Simulation summary

r2SCAN meta-GGA predicts that the (100) surface of La2Zr2O7 (Cmc21) (ending in La2Zr2O7 over La2Zr2O7, from the bulk band edges) has an ionization energy of 5.41 eV.